Calculated properties

Calculations on IrF6 adsorbed on Si-precovered Ir(111) with 7.8 Si atoms per nm² (surface cell area 1.03 nm²) with rev-vdW-DF2 (remark: this method missed its lab check on clean surfaces; the surface itself rearranges; an adsorbed state may be short-lived; it may split as it lands; it binds differently on the clean surface) yield an adsorption energy difference from the bare surface (positive if weaker) of -2.16 eV.

Calculations on bis(ethylbenzene)molybdenum adsorbed on a full inhibitor layer of bis(dimethylamino)dimethylsilane (bound by SiMe2(NMe2)2 + H* → SiC4H12N* + C2H7N; 2.1 per nm²) on a-SiO2 with a surface OH coverage of 4.1 per nm² (1.45 nm² supercell) with rev-vdW-DF2//r2SCAN+rVV10 (remark: not checked against measurements; one patch of a glass that a learned potential made; the slab has a lower form) yield a non-dissociative adsorption energy (negative if bound) of -0.61 eV.

Calculations on an O atom (of a hydroxyl; neighbours Zn at 1.97 Å (which has 4 O), Zn at 2.05 Å (4 O), In at 2.23 Å (6 O); H at 0.988 Å; 0.99 Å from the defect) at interstitial H (charge +1; as a hydroxyl; nearest metals In at 2.3 Å, Zn at 2.4 Å, Zn at 2.4 Å, Ga at 2.7 Å and In at 2.8 Å) in amorphous InGaZnO4 (cooled at 3 K/ps) (1 eV broadening, energy scale calibrated to ZnO's measured peak) with r2SCAN with half a core hole (remark: not checked against measurements; a learned potential made the glass; includes a lasting rearrangement of the glass) yield an O K-edge XAS peak cross-section (1st of 3 peaks) of 0.58 Mb, an oxygen K-edge photoabsorption cross section at peak 2 of 3 of 1.04 Mb and an O K-edge NEXAFS cross section at the 3rd of 3 maxima of 1.29 Mb.

Calculations on H loss from SiHN(C(CH3)(NCH3))(CH3)* to give SiN(C(CH3)(NCH3))(CH3)* + H* on the Co/Si-terminated (100) facet of CoSi with RPBE//rev-vdW-DF2 (remark: not checked against measurements) yield a ΔE_rxn (species adsorbed separately) of 0.37 eV.

Calculations on MoO2Cl2 adsorbed on a full inhibitor layer of bis(dimethylamino)dimethylsilane (bound by SiMe2(NMe2)2 + 2 H* → SiC4H13N* + C2H7N; 2.0 per nm²) on OH-terminated a-WO3 (4.1 OH/nm²) as a model for tungsten native oxide (1.46 nm² supercell) with r2SCAN+rVV10 (remark: one patch of a glass that a learned potential made) yield a d(Mo_ads–O_surf), shortest of 2.13 Å, a height of the precursor's Mo relative to the undisturbed layer's topmost non-H atom of 0.3 Å and a Bader charge of the adsorbate of -0.16 e.

With r2SCAN + defect scattering theory, we obtain for Mo(Al) in ruthenium monoaluminide (Pm-3m, No. 221) (remark: not checked against measurements) a dρ_0/dc (c → 0) of 4.90 μΩ cm per at.%.

With r²SCAN, we obtain for an O atom (neighbours Ga at 1.84 Å (which has 4 O), Ga at 1.89 Å (4 O), In at 2.23 Å (5 O); 2.31 Å from the defect) at interstitial H (charge -1; as H on metal; nearest metals Ga at 1.6 Å, In at 1.8 Å, Ga at 3.3 Å, In at 3.3 Å and In at 3.5 Å) in amorphous ternary oxide containing indium and gallium in a mole ratio of 1 to 1 (remark: such values missed their lab check; a learned potential made the glass; usually not the lowest form at this charge; includes a lasting rearrangement of the glass) a ¹⁷O NMR quadrupolar coupling parameter C_Q of 5.23 MHz and a quadrupolar asymmetry of 0.30.

Calculations on tetragonal WSi2(112) slab, Si-terminated, with adsorbed atomic W with r2SCAN+rVV10//rev-vdW-DF2 (remark: the same calculation in rev-vdW-DF2 missed its lab check) yield a formation energy with respect to W(s) of 1.53 eV.